DFT results

At the PBEsol on HSE06 geometries level, an interstitial silver atom (Ag_i) in β-N4Si3 [P63/m] (charge -2, spin 1/2, about Cs symmetry, nucleus: N with 3 Si at 1.69 to 1.83 Å, 1.83 Å from the atom with the most spin, mean of 2 alike) (remark: this charge is never the stable one) shows an a_iso(¹⁴N) of 9.94 MHz, a nitrogen-14 anisotropic hyperfine parameter (A∥ − a)/2 of 1.17 MHz, a ¹⁴N NQCC of -1.84 MHz and an integrated spin magnetization in the atom's Voronoi volume of 0.033 electrons.
At the DD-PBE0 on HSE06 geometries level, Fe on Ga's site next to interstitial Li in wurtzite GaN [P63mc] (charge 0, spin 2, about Cs symmetry, nucleus: N with 1 Li at 1.89 Å, 3 Ga at 1.93 to 1.97 Å and 1 Fe at 2.15 Å, 2.15 Å from the atom with the most spin, mean of 2 alike) shows an a_iso(¹⁴N) of 3.68 MHz, a nitrogen-14 anisotropic hyperfine parameter (A∥ − a)/2 of 0.69 MHz, a ¹⁴N NQCC of -1.12 MHz and an integrated spin magnetization in the atom's Voronoi volume of 0.053 electrons.
According to PBEsol on HSE06 geometries, a magnesium–hydrogen defect pair (Mg_B–H_i) in cubic BN (charge -1, spin 1/2, about C3v symmetry, nucleus: N with 4 B at 1.56 to 1.57 Å, 3.09 Å from the atom with the most spin) (remark: this charge is never the stable one) has an a_iso(¹⁴N) of 7.57 MHz, a nitrogen-14 anisotropic hyperfine parameter (A∥ − a)/2 of 0.17 MHz, a ¹⁴N NQCC of -0.01 MHz and an integrated spin magnetization in the atom's Voronoi volume of 0.003 electrons.
At the PBEsol on HSE06 geometries level, a calcium–sulfur defect pair (Ca_Al–S_N) in AlN (charge +1, spin 1/2, about Cs symmetry, nucleus: N with 4 Al at 1.86 to 1.91 Å, 2.78 Å from the atom with the most spin, mean of 2 alike) shows an a_iso(¹⁴N) of 2.22 MHz, a nitrogen-14 anisotropic hyperfine parameter (A∥ − a)/2 of 3.65 MHz, a ¹⁴N NQCC of 0.06 MHz and an integrated spin magnetization in the atom's Voronoi volume of 0.068 electrons.
According to DD-PBE0 on HSE06 geometries, Ca on Hf's site next to N on O's site in monoclinic HfO2 [P21/c] (charge -2, spin 1/2, on the O site with 4 Hf at a mean 2.20 Å, about C1 symmetry, nucleus: N with 3 Hf at 2.14 to 2.19 Å and 1 Ca at 2.48 Å, part of the defect and with the most spin) has an a_iso(¹⁴N) of 17.1 MHz, a nitrogen-14 anisotropic hyperfine parameter (A∥ − a)/2 of 37.0 MHz, a ¹⁴N NQCC of 6.00 MHz and an integrated spin magnetization in the atom's Voronoi volume of 0.829 electrons.